Calculated properties

Task: estimate the r2SCAN result for an O vacancy with one H 3.6 Å away (charge 0; as H on metal; the missing O was bonded to 1 In, 1 Ga and 1 Zn; the metals nearest to the vacant site are In at 1.9 Å, In at 2.0 Å, In at 2.1 Å, In at 3.3 Å and In at 3.8 Å) in amorphous 2:1:2 indium-gallium-zinc oxide (remark: not checked against measurements; a learned potential made the glass; this form is never the stable one in HSE06).
Answer: standard deviation of the whole ESR pattern from In, Ga and H hyperfine splittings 212.2 mT, standard deviation of the whole ESR pattern from In, Ga and H hyperfine splittings (without the nucleus that adds most) 75.9 mT and participation ratio of the spin (as a share of a cell of about 160 atoms) 0.077

Task: estimate the r2SCAN result for an O atom (bonded to 3 In and 1 Zn; 3.61 Å from the defect) at an O vacancy (charge +2; the missing O was bonded to 1 In and 3 Zn; nearest metals Zn at 2.2 Å, In at 2.2 Å, Zn at 2.3 Å, Zn at 2.3 Å and In at 2.8 Å) in amorphous 5:1:3 indium-gallium-zinc oxide (remark: such values missed their lab check; a learned potential made the glass).
Answer: quadrupole coupling C_Q of ¹⁷O 2.18 MHz and field-gradient asymmetry η 0.69

Q: What does r²SCAN+rVV10 give for isolated Sr atom on substrate-free 1H-MoSe$_2$ single layer with a through-thickness Se divacancy, one Se atom missing from each face at the same lateral site (remark: not checked against measurements; assumes that the spin changes freely)?
A: The barrier to pass through the sheet from where it lands is 4.03 eV.

Task: estimate the HSE06 on r²SCAN geometries result for an O atom (bonded to 1 Ga and 3 Zn; 3.20 Å from the defect) at an O vacancy with one H 3.7 Å away (charge -1; as H on metal; the missing O was bonded to 1 In and 2 Zn; the metals nearest to the vacant site are In at 1.7 Å, Zn at 1.8 Å, Zn at 1.9 Å, Zn at 2.5 Å and Zn at 3.2 Å) in amorphous InGaZnO$_4$ with a low mass density of 5.24 g cm⁻³ (remark: such values missed their lab check; a learned potential made the glass; metals trap two of the electrons, and in HSE06 such forms are almost never as stable as charge +1).
Answer: quadrupole coupling C_Q of ¹⁷O -2.71 MHz

Task: estimate the r2SCAN result for the (01-12) surface of TaN (space group P-6m2) (WC-type structure, 16.3 Å slab, relaxed in the 1×1 cell, cut between atomic planes 0.42 Å apart, with N outermost on one side and Ta on the other, on the side cut with N outermost, for the N atom 1.29 Å below the outermost atom) (remark: r2SCAN probably overstates the clean faces' magnetism).
Answer: outward displacement from the bulk site -0.12 Å, lateral displacement from the bulk site 0.01 Å, Bader charge -1.55 e, shortest N-Ta distance 2.131 Å and atomic magnetic moment 0.00 μB

Task: estimate the ωB97M-V/SMD//B3LYP-D4 result for the second transition state in the aqueous cleavage of the Si-O bond of SiF3-OH by H3PO4 with H3O⁺ (3 further explicit waters, etchant at 1 mol/L, its parts already together, associative path; at this point: H transfer).
Answer: Si-O Wiberg bond order (bond to the leaving group) 0.52, intrinsic atomic orbital charge on the central Si 2.05 e and intrinsic atomic orbital charge on the leaving O -0.79 e

Q: What does RPBE on rescaled r²SCAN geometries give for brittle cleavage on a (111) plane containing an interstitial helium layer in Ir (iridium) (space group Fm$\bar{3}$m, #225) (3.91 He atoms/nm² (1 per 4 primitive surface cells), charge-neutral supercell, cleaved between atomic layers 2.22 Å apart) (remark: not checked against measurements)?
A: The change in the rigid work of separation per He atom (from the pure crystal's) is -3.44 eV, the peak traction (in rigid separation, estimated at r2SCAN's peak opening) is 18.5 GPa and the relative change in the peak traction (from the pure crystal's, estimated at r2SCAN's peak opening) is -50.5 %.

Task: estimate the HSE06 on r²SCAN geometries result for an O atom (bonded to 1 Ga and 2 Zn; 2.94 Å from the defect) at an O vacancy holding one H (charge +1; as H on metal; the missing O was bonded to 1 Ga and 2 Zn; nearest metals Ga at 1.7 Å, Zn at 2.0 Å, Zn at 2.2 Å, Zn at 2.9 Å and Zn at 3.8 Å) in amorphous Ga-Zn-O with Ga:Zn = 1:1 (remark: such values missed their lab check; a learned potential made the glass).
Answer: quadrupole coupling C_Q of ¹⁷O 5.13 MHz

Task: estimate the PBEsol result for In at the Σ27 (115)[1-10] symmetric tilt grain boundary in fcc Cu (one solute atom per 1.00 nm²) (remark: the same calculation in r2SCAN missed its lab check).
Answer: segregation energy from a substitutional site in bulk Cu (negative if bound) (most stable site) -0.66 eV

Task: estimate the HSE06 result for a substitutional platinum impurity at the gallium site (Pt$_{Ga}$) in zinc blende gallium phosphide.
Answer: distance from the Pt atom to its nearest neighbour, P (charge +1) 2.29 Å, displacement of the Pt atom from the lattice site (charge +1) 0.19 Å, distance from the Pt atom to its nearest neighbour, P (charge 0) 2.31 Å, displacement of the Pt atom from the lattice site (charge 0) 0.15 Å, distance from the Pt atom to its nearest neighbour, P (charge -1) 2.30 Å and displacement of the Pt atom from the lattice site (charge -1) 0.18 Å

Q: What does ωB97M-V//r²SCAN+rVV10 give for the reaction Hf* + 4 F* + 2 Hhfac(g) → Hf vacancy + HfF2(hfac)2(g) + 2 HF(g) at a top Hf atom (originally bonded to 6 F; already out on the surface, 6.3 Å from its lattice site) on fluorine-terminated m-HfO$_2$($\bar{1}$11) with a F surface density of 18.3 nm⁻² (restructured surface, 1.31 nm² supercell) (remark: r2SCAN+rVV10 missed its lab check on which materials etch; the surface has many rebuilt forms, and lower ones may exist; the surface is metastable, as it has a lower form)?
A: The overall reaction energy per atom removed is 1.95 eV.

Q: What does LDA on PBEsol geometries give for randomly placed interstitial C atoms in CoAl (space group Pm-3m) (11.8 per 100 lattice sites, begun with parallel moments) (remark: a cell changed shape, which a film might not allow; not fully relaxed)?
A: The mean size of an atom's magnetic moment is 0.07 μB and the largest size of an atom's magnetic moment is 0.57 μB.